heavily Ga-doped diamond (Fd-3m, doping concentration 5.5 × 10²¹ cm⁻³, 3.12% of C lattice sites), neutral dopants in a periodic supercell, undoped r2SCAN lattice parameters, without SOC by r2SCAN meta-GGA (remark: not checked against measurements; its carriers are neither clearly free nor bound; the valence band edge is ill-defined) => Ē(Ga p, VB) − E$_{VBM}$ -0.49 eV, bottom of the Ga p level in the valence band (above the valence band edge) -0.76 eV, top of the Ga p level in the valence band above the valence band edge -0.13 eV, occupation of the Ga p-like state in the valence band 100 %, share on Ga of the Ga p level in the valence band 28 %